Calculated properties

| compound | system | functional | remark | result |
|---|---|---|---|---|
| (101) surface of α-cristobalite SiO2 with 4.9 Q³ silanols per nm² | reaction O-Sn(NMe2)3* + H2 → O-SnH(NMe2)2* + HNMe2 (co-reactant's ligand exchange; following O-H* + Sn(NMe2)4 → O-Sn(NMe2)3* + HNMe2; the grafted Sn is bonded to one O of the surface), A_cell = 1.63 nm² | transition-state theory on rev-vdW-DF2//r²SCAN+rVV10 | r2SCAN+rVV10 missed its lab check on barriers | log10 of the reaction rate per free site (s⁻¹) from the gas phase at 1 Torr and 100 °C -5.4; log10 of the reaction rate per free site (s⁻¹) from the gas phase at 1 Torr and 200 °C -3.4; log10 of the reaction rate per free site (s⁻¹) from the gas phase at 1 Torr and 300 °C -2.2; log10 of the reaction rate per free site (s⁻¹) from the gas phase at 1 Torr and 400 °C -1.3 |
| β-Si3N4(0001) with 6.0 F and 6.0 NH per nm² | etch step (*N)SiF3 + HF(g) → *NH + SiF4(g) (HF breaking the last Si-N back bond; once the site has reacted with 2 HF), 1.50 nm² cell | transition-state theory on HSE06-D3(BJ)//r²SCAN+rVV10 with a CCSD(T) cluster correction | r2SCAN+rVV10 missed its lab check on barriers | log10 of the reaction rate per free site in s⁻¹ from the gas phase at 1 Torr and 25 °C -15.8; log10 of the reaction rate per free site in s⁻¹ from the gas phase at 1 Torr and 250 °C -8.1; log10 of the reaction rate per free site in s⁻¹ from the gas phase at 1 Torr and 600 °C -3.9; common logarithm of the rate coefficient in s⁻¹ for crossing the barrier from the adsorbed state at 25 °C -10.5; common logarithm of the rate coefficient in s⁻¹ for crossing the barrier from the adsorbed state at 250 °C -1.2 |
| Ge(110) covered by 1 ML H (one per top Ge atom) | etch step Br2(g) → Br (on a further H) + Br (on the site's own Ge and its neighbour Ge), with the surface's Ge-Ge (the named bond) and Ge-Ge and Ge-H parted, which frees HBr (the first reaction of Br2 near the Ge-Ge back bond of (*Ge)(*GeH)GeBr2; once the site has reacted with 1 HBr), 1.36 nm² slab cell | transition-state theory on rev-vdW-DF2//r²SCAN+rVV10 | r2SCAN+rVV10 missed its lab check on barriers; a lower path may exist; another bond may react more easily | log10 of the reaction rate per free site (s⁻¹) from the gas at 1 Torr and 25 °C 3.7; log10 of the reaction rate per free site (s⁻¹) from the gas at 1 Torr and 250 °C 3.1; log10 of the reaction rate per free site (s⁻¹) from the gas at 1 Torr and 600 °C 2.9; log10 of the unimolecular rate constant in s⁻¹ at 25 °C, adsorbed state to transition state 6.4; log10 of the unimolecular rate constant in s⁻¹ at 250 °C, adsorbed state to transition state 9.1; log10 of the unimolecular rate constant in s⁻¹ at 600 °C, adsorbed state to transition state 10.5 |
| silicon (100) surface in the 2×1 reconstruction with one iodine atom at each end of every dimer | etch step (*Si)2(*SiI)SiI + H2O(g) → (*Si)2(*SiI)Si(OH) + HI(g) (H2O replacing I), A_cell = 1.18 nm² | transition-state theory on HSE06-D3(BJ)//r²SCAN+rVV10 with a CCSD(T) cluster correction | r2SCAN+rVV10 missed its lab check on barriers; a higher saddle may lie on the way; includes the strain of a crowded layer | log10 of the reaction rate per free site in s⁻¹ from the gas phase at 1 Torr and 25 °C -15.9; log10 of the reaction rate per free site in s⁻¹ from the gas phase at 1 Torr and 250 °C -8.5; log10 of the reaction rate per free site in s⁻¹ from the gas phase at 1 Torr and 600 °C -4.5; common logarithm of the rate coefficient in s⁻¹ for crossing the barrier from the adsorbed state at 25 °C -10.2; common logarithm of the rate coefficient in s⁻¹ for crossing the barrier from the adsorbed state at 250 °C -2.0 |
| otherwise bare GaN(11-20) | reaction H2O(g) + C2H5* → OH* + C2H6(g) (exchange with a surface group; the molecule's H atom bonds to the surface group's C atom, and the rest of the molecule stays on the surface) at a surface Ga atom, adjacent N-H group, surface supercell of 1.14 nm² | transition-state theory on RPBE//r²SCAN+rVV10 | not checked against measurements | log10 of the reaction rate per free site in s⁻¹ from the gas at 1 Torr and 700 °C 0.0; log10 of the reaction rate per free site in s⁻¹ from the gas at 1 Torr and 900 °C 0.4; log10 of the reaction rate per free site in s⁻¹ from the gas at 1 Torr and 1100 °C 0.8; log10 of the rate coefficient in s⁻¹ for crossing the barrier out of the adsorbed state at 700 °C 6.5; log10 of the rate coefficient in s⁻¹ for crossing the barrier out of the adsorbed state at 900 °C 7.7; log10 of the rate coefficient in s⁻¹ for crossing the barrier out of the adsorbed state at 1100 °C 8.5 |